{"compound": "[MnF5]²⁻(aq)", "system": "square pyramidal, quintet", "method": "ωB97M-V/SMD//B3LYP-D4 with no outer waters", "Mn IAO atomic charge [e]": 1.77, "average intrinsic atomic orbital (IAO) charge per F ligand [e]": -0.75, "Mn atomic spin density": 3.77}